amorphous HfO$_{2}$ surface bearing 6.7 OH groups per nm², reaction O-H* + ZnEt2 → O-ZnEt* + C2H6 (ZnEt2 = diethylzinc), 1.19 nm² supercell, gas pressure 10 Pa | transition-state theory on optB88-vdW//r²SCAN+rVV10 (remark: not checked against measurements; one patch of a glass that a learned potential made) | Arrhenius activation energy of desorption of the gaseous product (250 °C): 0.19 eV | log10 of the rate constant of desorption of the gaseous product in s⁻¹ (250 °C): 12.8